Calculated properties

When a C atom (in CHNO; bonded to O and N, and to O of the surface) of reacted HNCO (turned into CH2NO2 (with OH from the slab, on Si)) on α-cristobalite SiO₂ (101) with silanol number α_OH = 4.9 nm⁻² (single silanols) (coverage 0.61 per nm²) is calculated with r²SCAN on r²SCAN+rVV10 geometries (remark: other products may be lower), the ground-state Bader charge of C is 2.13 e, the Bader charge on C in the core-hole state, including the charge of the hole is 0.76 e and the number of electrons gained by the adsorbate on core-hole formation from Bader analysis, which overestimates the charge transfer is 0.80.